At the PET-MAD-S 1.6 (machine-learned potential) level, GaAlSb2 (space group Cm) (Cm order with 39% unlike pairs) shows an E_f of -0.2 eV atom⁻¹.
At the r2SCAN meta-GGA level, Cd3GeS4 (space group R3m) shows an E_f of -0.6 eV atom⁻¹.
At the DFT (PBE) level, Ga2In3PAs4 (space group No. 44) (+4.5% shear deformation between [001] and [010]) shows a ΔE vs. the undeformed cell of 6.486 meV atom⁻¹ and a tangential stress of 1.727 GPa.
According to PBEsol+D3(BJ), a two-dimensional crystal of Bi2Te3 has a VBM depth below vacuum of 5.3 eV.
At the MACE-MPA-0 (machine-learned potential) level, AlInO3 (space group No. 155) (remark: without LO-TO splitting) shows a maximum zone-center phonon frequency (no LO-TO splitting) of 654 1/cm.
At the DFT (PBEsol) level, siegenite (Ni2CoS4) shows a cell volume per atom of 14 Å³ per atom.
According to rigid-ion Morse (force field), Mg4GeSiO8 (space group No. 156) has a bulk modulus B of 110 GPa.
At the DFT (PBE) level, Al2GaScO6 (space group No. 146) ((0001)-plane biaxial strain: +3%) shows a lowest Γ-point phonon frequency excluding acoustic modes (imaginary reported as negative) of 174.2 1/cm.